Computed values

HSE06-D3//r²SCAN+rVV10 gives O3 adsorbed on β-Si3N4(10-10) with 4.5 NH2 and 4.5 NH per nm² (coverage 0.76 per nm², reacted: split into NOH2 (with NH2 from the surface, unbound) and O2 (on Si), 1 O-O bond opened) (remark: not checked against measurements; other products may be lower) an adsorption energy of the reacted state relative to the gas-phase molecule (negative if exothermic) of -1.33 eV.
rev-vdW-DF2//r²SCAN+rVV10 gives HBr/m-ZrO₂(1̄11), hydroxylated (terminal OH: 2.3 nm⁻², bridging OH: 2.3 nm⁻², H₂O: 2.3 nm⁻²) (coverage 0.75 per nm², reacted: split into Br (on Zr) and H (on O), 1 Br-H bond opened) (remark: not checked against measurements; other products may be lower) an adsorption energy of the reacted state relative to the gas-phase molecule (negative if exothermic) of -1.50 eV.